First-principles data

- VW2GeSi5 (Fmm2), (010) surface, slab thickness = 20.4 Å: SG4 density of states within about 0.2 eV of the Fermi level 0.459 states/eV per atom